Computed values

Q: What does r2SCAN give for the (1 1 0) facet of Ge$_{7}$Ru$_{3}$ [Im$\bar{3}$m, #229]?
A: The specific surface energy is 1.3 J/m2.

Task: estimate the r2SCAN result for MoSi2-type Al$_{2}$Fe [I4/mmm, #139] (spin-restricted).
Answer: V/N 12 Å3/atom

Task: estimate the phonons at Γ and the response to a field (r2SCAN+rVV10) result for Ga$_{2}$GeNa$_{2}$S$_{6}$ [Fdd2, #43].
Answer: static permittivity entered in the AMSET transport calculation 8.3 and effective energy of the polar optical phonons 28 meV

Task: estimate the a thermal average over PBEsol's bands (fitted to HSE06's) result for BeCsDyTe$_{3}$ [Cmcm, #63] (remark: not converged).
Answer: conductivity effective mass of holes from the HSE06 band structure 0.438 m_0

Task: estimate the strained cells' stresses (r2SCAN+U) result for La$_{2}$Mo$_{3}$O$_{12}$ [C2/c, #15].
Answer: longitudinal (P-wave) modulus fed into AMSET 98 GPa

Task: estimate the r2SCAN result for AlHf4N3 [P63/mmc].
Answer: width of the photon-energy interval showing hyperbolic behaviour 0.00 eV, metric chroma (C*) 5, CIE L* 84, a* value -4, CIELAB yellow-blue coordinate b* 3 and lowest of the three principal plasma energies 2.91 eV

Task: estimate the r2SCAN result for BiSc$_{2}$Tm [Cmcm, #63].
Answer: formation energy -0.5 eV atom⁻¹

Q: What does r2SCAN give for GaLuPd [Pnma, #62]?
A: The formation energy is -0.9 eV atom⁻¹.

Q: What does r2SCAN give for CoGe$_{2}$Y [Cmcm, #63]?
A: The r2SCAN square-wire resistivity ρ (w = 8 nm, T = 300 K, any SOC correction included) is 22.2 micro-ohm cm, the Drude relaxation time at room temperature (r2SCAN, with any spin-orbit correction) is 10.8 fs, the phonon contribution to the resistivity at 77 K from Ziman's formula with the r2SCAN functional and any spin-orbit coupling (SOC) correction is 3.48 micro-ohm cm, the Drude plasma energy at the r2SCAN level, with any correction for the spin-orbit interaction is 4.65 eV, the temperature coefficient of the phonon-limited resistivity at room temperature (r2SCAN, with any spin-orbit correction) is 0.359 % per K and the resistivity anisotropy ρ$_{max}$/ρ$_{min}$ (r2SCAN, with any spin-orbit correction) is 4.29.

Task: estimate the HSE06 result for In3AsS3 [Cm].
Answer: HSE06 Fermi surface complexity factor for electrons 1, smallest principal electron effective mass (HSE06) 0.14 m_0, HSE06 electron effective mass along the heaviest direction 0.22 m_0, minimum vertical separation between the two lowest conduction bands near the CBM (HSE06) 1.05 eV, assured Fermi surface complexity factor for electrons from HSE06 1 and assured electron density-of-states effective mass (HSE06) 0.16 m_0

Q: What does r2SCAN+rVV10 give for F$_{6}$SiSr [R$\bar{3}$m, #166]?
A: The magnetic moment is 0.0 μ_B/atom.

Q: What does at 0 K, r2SCAN give for half-Heusler BiLiMg?
A: The largest clamped electro-optic coefficient is 4.72 pm/V, the largest clamped electro-optic figure of merit n³r/ε with ε along the field is 9.97 pm/V and the clamped (n³r)_max is 145.6 pm/V.

Task: estimate the PBEsol, with the gap widened to HSE06's result for MgCdZn2S4 [I-42m].
Answer: optical dielectric constant ε$_{∞}$ with the gap opened to match HSE06 4.8 and ε$_{static}$ (E$_{g}$ widened to the HSE06 value) 8.1

Task: estimate the r2SCAN+U result for B$_{2}$Ni$_{5}$O$_{10}$Zr [Pnma, #62].
Answer: largest local moment 1.70 μB, μ_0M_s 0.00 T and magnetic energy difference ΔE = E$_{other}$ − E$_{FM}$ (lowest-energy other order) -16 meV per magnetic atom

Q: What does ensemble Monte Carlo (on r2SCAN's valleys corrected by HSE06) give for Y3GaS6 [Cmc21] (remark: with couplings borrowed from higher states)?
A: The electron peak velocity v$_{peak}$ is 0.69 10⁷ cm/s, the field strength at which the electron drift velocity rises to 90% of its maximum is 280 kV/cm, the longitudinal electron mobility (∥ E, Monte Carlo) is 45 cm²/(V s), the electron ⟨E⟩ at 100 kV/cm is 0.050 eV, the average electron velocity over the first 50 nm at 100 kV/cm is 0.344 10⁷ cm/s and the electron v$_{d}$ (100 kV/cm) is 0.35 10⁷ cm/s.

Q: What does r2SCAN give for In$_{2}$Ir$_{5}$Sn$_{5}$ [I4mm, #107]?
A: The shear elastic modulus is 64 GPa and the E-modulus is 169 GPa.

Task: estimate the r2SCAN result for TiSb2 [I4/mcm].
Answer: formation energy -0.4 eV atom⁻¹

Q: What does r2SCAN+rVV10 give for Li$_{3}$Tb$_{5}$Te$_{8}$ [R$\bar{3}$m, #166]?
A: The V/N is 28 Å3/atom.

Q: What does r2SCAN give for B$_{4}$HfMg [P6/mmm, #191]?
A: The intraband plasma energy at the r2SCAN level is 4.88 eV, the 300 K resistivity of 8-nm-wide square nanowires calculated with the r²SCAN functional is 22.1 micro-ohm cm, the phonon-limited resistivity at 77 K from the Ziman formula (r2SCAN) is 0.46 micro-ohm cm, the Drude mean free time of electrons at room temperature from the r2SCAN functional is 28.2 fs, the phonon-limited (1/ρ)(dρ/dT) at room temperature from r2SCAN is 0.549 % per K and the r2SCAN electrical resistivity anisotropy ratio (max/min) is 1.21.

Q: What does r2SCAN give for the (1 0 0) facet of Ag$_{4}$Al$_{2}$Y [I4/mmm, #139]?
A: The specific surface energy is 1.2 J/m2.

Task: estimate the r2SCAN result for Al$_{10}$O$_{16}$Zn [R3m, #160].
Answer: BTE-calculated LTC along the a axis at room temperature using r2SCAN 21.96 W/(m·K), κ$_{ph}$(300 K) parallel to b from the Peierls–Boltzmann equation at the r²SCAN level 21.96 W/(m·K), lattice contribution to the c-axis thermal conductivity at room temperature from Boltzmann transport theory at the r2SCAN level 22.12 W/(m·K), phonon mean free path at 50% cumulative lattice thermal conductivity at room temperature (BTE, r2SCAN) 109.8 nm, directionally averaged lattice thermal conductivity κ$_{l}$ at room temperature for a monoisotopic composition (Peierls–Boltzmann equation, r2SCAN) 22.59 W/(m·K) and four-phonon scattering rate of heat-carrying phonons normalized to their total rate at room temperature (Boltzmann equation, r2SCAN functional) 2.2 %

Task: estimate the r2SCAN result for V8O [P42/mnm].
Answer: shear elastic modulus 71 GPa and E-modulus 191 GPa

Q: What does HSE06 give for Ca$_{3}$CoIrO$_{6}$ [R$\bar{3}$c, #167]?
A: The computed direct band gap is 1.67 eV.

Q: What does r2SCAN, from the optical spectrum give for In$_{3}$Sr$_{2}$Zn [Cm, #8]?
A: The intraband plasma frequency is 3.29 eV.

Q: What does r2SCAN+rVV10 give for stannite BeCu$_{2}$S$_{4}$Sn?
A: The lowest optical phonon frequency at Γ is 82 1/cm, the wavenumber of the highest vibrational mode at the Brillouin zone center with TO–LO splitting is 569 1/cm and the largest principal static dielectric constant is 11.8.

Q: What does r2SCAN give for As$_{2}$BaO$_{12}$W$_{2}$ [P2$_{1}$/c, #14]?
A: The magnetic moment is 0.0 μ_B/atom.

Q: What does r2SCAN+rVV10 give for Ag$_{2}$GeS$_{3}$ [Cmc2$_{1}$, #36]?
A: The magnetic moment is 0.0 μ_B/atom.

Task: estimate the r2SCAN with independent particles and HSE06's gap, at 589 nm result for ordered Sr$_{0.5}$Ca$_{0.5}$O$_{2}$ [C2, #5] (gap: HSE06, wavelength: 589, thickness: 500).
Answer: n at 589 nm (for ħω < direct E$_{g}$) 1.746 and optical birefringence at λ = 589 nm (provided ħω is below the direct bandgap) 0.188

Task: estimate the HSE06+D3 result for AgAlSSe [I2$_{1}$2$_{1}$2$_{1}$, #24].
Answer: magnetic moment 0.0 μ_B/atom

Task: estimate the r2SCAN result for pyrochlore Mn$_{2}$O$_{7}$Y$_{2}$.
Answer: phonon mean free path at 50% cumulative lattice thermal conductivity at room temperature (BTE, r2SCAN) 36.9 nm and four-phonon scattering rate of heat-carrying phonons normalized to their total rate at room temperature (Boltzmann equation, r2SCAN functional) 12.2 %

Task: estimate the Meep, on r2SCAN result for TiTa4W3 [R3m].
Answer: WGP extinction ratio at 365 nm 36.0 dB and WGP transmission T (λ = 365 nm) 64 %

Q: What does r2SCAN give for B$_{2}$NiW [Pnma, #62]?
A: The magnetic moment is 0.0 μ_B/atom.